First-principles data

* Sc2Co3Ga in P63/mmc, (10-10) surface, 8.6 Å film: HISS (remark: doubtful: it includes the strain energy of another functional's geometry) surface energy σ 1.59 J m⁻²
* LaOsGe3 in I4mm, (100) surface, 4.4 Å film: DFT-PBEsol E_vac − EF 4.19 eV